Calculated properties

GGA-PBEsol predicts that orthorhombic Ag3Zn3Sn2 (space group Pmm2, no. 25) (using the Ag3Cd3Sn2 cell parameters) has a calculated band gap of 0.00 eV.